First-principles data

Compound & Case & Theory & Remark & Result \\
\hline
the reaction CCHCCH2O* + O* → CCHCCHO* + OH* on Ru(10-11) & - & rev-vdW-DF2 & not checked against measurements & ΔE of reaction with adsorbates at infinite separation 0.19 eV \\
the reaction MoOF3* → MoOF2* + F* on Mo(111) & - & r²SCAN+rVV10//rev-vdW-DF2 & this method puts whole depositions too far uphill & ΔE of reaction with adsorbates at infinite separation -0.43 eV \\
methylated amorphous SiO2 (a model of SiOCH), with 2.8 Si-CH3 and 1.4 OH per nm² & reaction O-H* + Ru(PhEt)(Et-chd) → O-Ru(Et-chd)(PhEt·H)* (Ru(PhEt)(Et-chd) = (1-ethyl-1,4-cyclohexadiene)(ethylbenzene)ruthenium), 1.45 nm² cell & ωB97M-V//r²SCAN+rVV10 & not checked against measurements; one patch of a glass that a learned potential made; the slab may have a lower form & energy of the adsorbed products relative to the separated reactants -0.49 eV \\
Cu(P(CH$_3$)$_3$)(acac)* → Cu(acac)* + P(CH$_3$)$_3$* on the Cu(111) surface & acac: acetylacetonate & r²SCAN+rVV10//rev-vdW-DF2 & this method puts whole depositions too far uphill & ΔE of reaction with adsorbates at infinite separation -0.10 eV \\